formula, space group, theory, result
Y2Sc3Si4, Pnma, r²SCAN, principal component of the electric field gradient at the yttrium site 4.30 ×10²¹ V/m²; η of the EFG at Y 0.07
Sc5IrGa4, P4/mmm, r²SCAN, bare plasma frequency ωpl 3.23 eV; rms Fermi velocity ⟨v_F²⟩^(1/2) 4.03 ×10⁵ m/s; ρλ 21.2 ×10⁻¹⁶ Ω m²; plasma frequency along the direction where it is lowest 2.47 eV; ħω_p (max) 3.55 eV; product of resistivity and electron mean free path along the most favourable axis 18.3 ×10⁻¹⁶ Ω m²
Sr3Pd6As4P2, Immm, r²SCAN, "colour parameter L* 73; CIELAB a* (+ red, − green) 6; CIE b* 4; CIE 1976 a,b chroma 8"
Ni₉Sn₂Sb, "P4/mmm, No. 123", r²SCAN, 3d orbital population per Ni atom (occupied states) 8.9; Ni 3d-band center vs. EF (occupied states) -1.95 eV; 5s orbital population per Sn atom (occupied states) 1.5; Sn 5s-band center vs. EF (occupied states) -8.72 eV; 5p orbital population per Sn atom (occupied states) 2.9; Sn 5p-band center vs. EF (occupied states) -4.70 eV
BaZn₃Al₂, "Cmcm, No. 63", r²SCAN, calculated band gap Eg 0.00 eV
LaY₂Cu₃, "P4/mmm, No. 123", r²SCAN, 5d-projected local density of states at the Fermi level per eV per lanthanum atom 1.24; 4f-projected local density of states at the Fermi level per eV per lanthanum atom 0.12; 4d-projected local density of states at the Fermi level per eV per yttrium atom 0.73; 3d-projected local density of states at the Fermi level per eV per copper atom 0.11
Ca₂O(OH)₂, "P3̄m1, No. 164", HSE06, calculated band gap Eg 5.66 eV
Ti2Pd8Ge, Immm, r²SCAN, cell volume per atom 15.3 A^3/atom